trigonal Nb₃As₂Te₂ (P3̄m1, trigonal), scheme: MBD-FI, parts: layers
functional: the tool for HSE06 with many-body dispersion
exfoliation energy (HSE06, no vdW correction): -2.2 meV Å⁻²